Calculated properties

CaNiRuB<sub>2</sub> [#119]
functional: r²SCAN
interband ε<sub>2</sub> averaged over 800–2500 nm: 30

Cu<sub>4</sub>Au<sub>3</sub>Zn [#71]
functional: r²SCAN
interband ε<sub>2</sub> averaged over 800–2500 nm: 33